DFT results

At the DFT-HSE06 level, monoclinic Mg$_2$Al$_2$FeS$_6$ [C2/m] shows a magnetic moment per atom of 0.4 μ_B/atom.

At the DFT-PBEsol level, tetragonal BaMnSb$_2$ [P4/nmm] shows a magnetic moment per atom of 0.0 μ_B/atom.